Task: estimate the HSE12s result for orthorhombic C3H7NO2Se in P212121 (in the unit cell of C3H7NO2S).
Answer: theoretical band gap 5.61 eV

Task: estimate the HSE06 result for orthorhombic Ag2HgSiS2Te2 in Aem2.
Answer: theoretical smallest direct gap 1.585 eV and median energy of the optical transitions 4.930 eV

Q: What does r2SCAN+D4 give for rhombohedral InGa3Al3As7 in R3m?
A: The volume is 23.3 Å³ per atom.

Q: What does r2SCAN give for Al6N3As2Sb in Cm?
A: The volume is 16.4 Å³ per atom.

Task: estimate the r2SCAN result for orthorhombic Zn5CdSiO8 in Immm.
Answer: median energy of the optical transitions 9.107 eV

Task: estimate the HSE03 result for Al2GaP2As in I4mm.
Answer: density of states within about 0.2 eV of the Fermi level 0.343 states/eV per atom

Task: estimate the LDA result for NiWSe4 in P2/c.
Answer: theoretical band gap 0.00 eV

Q: What does r2SCAN+rVV10 give for orthorhombic PbHgS2 in Amm2 (at 4 gigapascals)?
A: The density of states within about 0.2 eV of the Fermi level is 0.218 states/eV per atom and the mean Fermi velocity is 5.198 10⁵ m/s.

Q: What does PET-OMat-S (machine-learned potential) give for trigonal Ga2In2As3Sb in P3m1?
A: The lowest optical phonon at the zone centre (negative if imaginary) is 34.79 cm⁻¹.

Task: estimate the PBEsol result for AlB2-type NbB2 in P6/mmm.
Answer: density of states within about 0.2 eV of the Fermi level 0.337 states/eV per atom, mean Fermi velocity 8.279 10⁵ m/s, shear modulus (Hill average) 219.0 GPa, Young's modulus (Hill average) 529.2 GPa, elastic constant C11 617.5 GPa and elastic constant C12 123.3 GPa
In the lab, it shows a Young's modulus of 637 GPa (298 K).

Task: estimate the OFR2 result for Ba2Al3GaO8 in P3.
Answer: volume 15.0 Å³ per atom

Q: What does r2SCAN give for orthorhombic Si2CN4 in Aea2 ([010] axis strained uniaxially by -0.5%)?
A: The theoretical band gap is 4.93 eV.